First-principles data

Crystal & Space group & Method & Result & experiment \\
\hline
fcc niobium dihydride & - & r2SCAN meta-GGA & volumetric mass density 6.71 g cm⁻³; energy above the convex hull of competing phases -31 meV/atom; atomisation energy per atom 3.97 eV per atom; density of states at the Fermi level 0.31 per eV per atom & cohesive energy 4.13 eV per atom \\
RbScHBP2O9 & P-1, no. 2 & r2SCAN meta-GGA & volumetric mass density 3.11 g cm⁻³; energy above the convex hull of competing phases -6 meV/atom; atomisation energy per atom 5.70 eV per atom & - \\
half-Heusler TiRhSb & - & r2SCAN meta-GGA & volumetric mass density 7.96 g cm⁻³; energy above the convex hull of competing phases -271 meV/atom; atomisation energy per atom 5.16 eV per atom & - \\
LiBaBO3 & P21/c, no. 14 & r2SCAN meta-GGA & volumetric mass density 4.46 g cm⁻³; energy above the convex hull of competing phases -43 meV/atom; atomisation energy per atom 5.89 eV per atom & - \\
Ba2P2TeO9 & P-1, no. 2 & r2SCAN+rVV10 & volumetric mass density 4.79 g cm⁻³; energy above the convex hull of competing phases -16 meV/atom; atomisation energy per atom 5.49 eV per atom & - \\
Na3Au2Sn & Fmm2 & r2SCAN meta-GGA & volumetric mass density 6.91 g cm⁻³; energy above the convex hull of competing phases 26 meV/atom; atomisation energy per atom 2.56 eV per atom; density of states at the Fermi level 0.24 per eV per atom & - \\
Na5GaGe2 & Ibam, no. 72 & r2SCAN meta-GGA & volumetric mass density 3.11 g cm⁻³; energy above the convex hull of competing phases 96 meV/atom; atomisation energy per atom 2.10 eV per atom; density of states at the Fermi level 0.11 per eV per atom & - \\
BaCu6As2 & P4/mmm, no. 123 & r2SCAN+rVV10 & volumetric mass density 7.42 g cm⁻³; energy above the convex hull of competing phases 16 meV/atom; atomisation energy per atom 4.01 eV per atom; density of states at the Fermi level 0.33 per eV per atom & - \\
Pb4Ti2Sb2O13 & P1, no. 1 & r2SCAN+rVV10 & volumetric mass density 8.10 g cm⁻³; energy above the convex hull of competing phases -31 meV/atom; atomisation energy per atom 5.18 eV per atom & - \\
Na4WO5 & P-1, no. 2 & r2SCAN meta-GGA & volumetric mass density 4.98 g cm⁻³; energy above the convex hull of competing phases -131 meV/atom; atomisation energy per atom 4.82 eV per atom & - \\
GdFeSb3 & Pbcm, no. 57 & r2SCAN meta-GGA & volumetric mass density 7.98 g cm⁻³; energy above the convex hull of competing phases 58 meV/atom; atomisation energy per atom 3.75 eV per atom; density of states at the Fermi level 0.37 per eV per atom & - \\
nickeline (nickel monoarsenide) & - & r2SCAN meta-GGA & volumetric mass density 7.85 g cm⁻³; density of states at the Fermi level 0.465 per eV per atom & density 7.8 g/cm³ (nickeline, printed as specific gravity) \\
SrCaCl2F2 & P4/nmm, no. 129 & r2SCAN meta-GGA & volumetric mass density 3.55 g cm⁻³; energy above the convex hull of competing phases 11 meV/atom; atomisation energy per atom 4.93 eV per atom & - \\
Gd4CoCd & F-43m & r2SCAN meta-GGA & volumetric mass density 8.43 g cm⁻³; energy above the convex hull of competing phases -5 meV/atom; atomisation energy per atom 3.81 eV per atom; density of states at the Fermi level 0.66 per eV per atom & - \\
PdSe & P63/mmc & r2SCAN meta-GGA & volumetric mass density 8.37 g cm⁻³; energy above the convex hull of competing phases 90 meV/atom; atomisation energy per atom 3.61 eV per atom; density of states at the Fermi level 0.46 per eV per atom & PdSe (P42/m): density 7.8 g/cm³ \\
NbNiAl & Amm2, no. 38 & r2SCAN meta-GGA & volumetric mass density 7.02 g cm⁻³; energy above the convex hull of competing phases 34 meV/atom; atomisation energy per atom 5.36 eV per atom; density of states at the Fermi level 0.76 per eV per atom & - \\
FeNiSi & Pnma, no. 62 & r2SCAN meta-GGA & volumetric mass density 7.10 g cm⁻³; energy above the convex hull of competing phases 113 meV/atom; atomisation energy per atom 4.94 eV per atom; density of states at the Fermi level 0.49 per eV per atom & - \\
Ba8V7O22 & R-3m, no. 166 & r2SCAN meta-GGA & volumetric mass density 5.42 g cm⁻³; energy above the convex hull of competing phases 0 meV/atom; atomisation energy per atom 6.05 eV per atom & - \\
CsSbO3 & R-3, no. 148 & r2SCAN+rVV10 & volumetric mass density 5.43 g cm⁻³; energy above the convex hull of competing phases -1 meV/atom; atomisation energy per atom 4.19 eV per atom & - \\
TaNbTc2 & Fm-3m, no. 225 & r2SCAN meta-GGA & volumetric mass density 12.20 g cm⁻³; energy above the convex hull of competing phases 1 meV/atom; atomisation energy per atom 7.23 eV per atom; density of states at the Fermi level 0.28 per eV per atom & - \\
NbV2O6 & Amm2, no. 38 & r2SCAN+U & volumetric mass density 5.01 g cm⁻³; energy above the convex hull of competing phases 4 meV/atom & - \\
BaNiH4 & Cmcm, no. 63 & r2SCAN meta-GGA & volumetric mass density 4.83 g cm⁻³; energy above the convex hull of competing phases 33 meV/atom; atomisation energy per atom 3.06 eV per atom; density of states at the Fermi level 0.03 per eV per atom & - \\
MgBeTe2 & I-42d, no. 122 & r2SCAN+U & volumetric mass density 4.32 g cm⁻³; energy above the convex hull of competing phases 39 meV/atom & - \\
TiAs12O20 & I23, no. 197 & r2SCAN meta-GGA & volumetric mass density 5.02 g cm⁻³; energy above the convex hull of competing phases 191 meV/atom; atomisation energy per atom 4.17 eV per atom & - \\
Cs2AgNbS4 & Fddd, no. 70 & r2SCAN+rVV10 & volumetric mass density 3.89 g cm⁻³; energy above the convex hull of competing phases -35 meV/atom; atomisation energy per atom 4.21 eV per atom & - \\
orthoferrite TbFeO3 & - & r2SCAN meta-GGA & volumetric mass density 7.74 g cm⁻³; energy above the convex hull of competing phases -8 meV/atom & density 7.66 g/cm³ (orthorhombic perovskite) \\
LiFe3Ni12 & Im-3m, no. 229 & r2SCAN meta-GGA & volumetric mass density 8.48 g cm⁻³; energy above the convex hull of competing phases -3 meV/atom; atomisation energy per atom 4.56 eV per atom; density of states at the Fermi level 0.44 per eV per atom & - \\
LiSi2P3 & Cc, no. 9 & LAK & volumetric mass density 2.26 g cm⁻³; energy above the convex hull of competing phases -12 meV/atom & - \\
Tl2HgSnSe4 & I-42m & r2SCAN meta-GGA & volumetric mass density 7.47 g cm⁻³; energy above the convex hull of competing phases -9 meV/atom; atomisation energy per atom 2.69 eV per atom & density 7.7871 g/cm³ (tetragonal, X-ray density) \\
CdBiP & C2, no. 5 & r2SCAN+rVV10 & volumetric mass density 7.16 g cm⁻³; energy above the convex hull of competing phases 117 meV/atom; atomisation energy per atom 2.45 eV per atom; density of states at the Fermi level 0.01 per eV per atom & - \\
Nb2Pt3 & I4/mmm, no. 139 & r2SCAN meta-GGA & volumetric mass density 15.99 g cm⁻³; energy above the convex hull of competing phases 80 meV/atom; atomisation energy per atom 6.65 eV per atom; density of states at the Fermi level 0.53 per eV per atom & - \\
hafnium tritelluride (HfTe3) & P21/m, no. 11 & rev-vdW-DF2 & volumetric mass density 8.10 g cm⁻³; energy above the convex hull of competing phases -6 meV/atom; density of states at the Fermi level 0.33 per eV per atom & - \\